DFT results

1. Rb3WS4 [I-43m]: DFT-HSE06 mean atomic volume 33 Å^3/atom
2. ordered Cs<sub>0.5</sub>Rb<sub>0.5</sub>LaO<sub>2</sub> [No. 187], -1.5% biaxial strain in the (0001) plane: SevenNet-0 (machine-learned potential) mean atomic volume 20 Å^3/atom